DFT results

BH2 adsorbed on Ir(111) precovered with 1.9 acac per nm² (1.61 nm² cell, acac: acetylacetonate) was studied in optB88-vdW//rev-vdW-DF2 (remark: the same calculation in rev-vdW-DF2 missed its lab check on clean surfaces; the clean surface's cell may differ in width), where its change in adsorption energy from the clean surface (positive if weaker) equals 0.09 eV. the gas-phase protolysis Pt(CH3)3Cp + CH3C(O)OH → Pt(CH3C(O)O)(CH3)2Cp + CH4 was studied in r²SCAN-D4//ωB97X-D3(BJ) (remark: the same calculation in ωB97M-V missed its lab check on transition metals' reaction enthalpies), where its reaction enthalpy at 298 K equals -27.8 kJ/mol.